First-principles data

r2SCAN run on AgAcPH [P4/nmm], +1.2% shear strain between [100] and [001] finished: min. optical phonon freq. at Γ (imag. as negative) = 62.63 cm⁻¹
HSE06 run on Ba3In2Zn [P4/mmm, #123], cell parameters taken from Ba3Mg2Zn finished: density of states within about 0.2 eV of the Fermi energy = 0.713 states/eV per atom